TiAsCl (P3m1, No. 156), neutral vacancy on the titanium sublattice (VTi), under +1% of biaxial strain in the (0001) plane, 27-atom cell
functional: PBE+D3(BJ)
mean radial displacement of the defect's first coordination shell (positive outward): -0.148 Å
displacement d_max of the most displaced host atom: 1.142 Å

Hf3NbC4 (R-3m, No. 166), neutral niobium-on-hafnium antisite (NbHf) (site 1 of 2), 32-atom cell
functional: r2SCAN
mean radial displacement of the defect's first coordination shell (positive outward): -0.028 Å
displacement d_max of the most displaced host atom: 0.030 Å